Si(100)-(2×1):F with one F on each dimer atom, etch step F(g) → F (on the site's own Sn), with none of the surface's bonds parted (the first reaction of F• near the Sn-Si back bond of (*Si)2SnF2; once the site has reacted with 1 F2; Sn in place of the reacting Si atom), 1.18 nm² slab cell; r²SCAN+rVV10 (remark: its electronic state is in doubt; the etchant has already bound at the start; the saddle may be that of another motion); Sn-F distance at the transition state (a bond that the reaction forms): 2.24 Å; lower bound on the transition state's imaginary frequency: 73 cm-1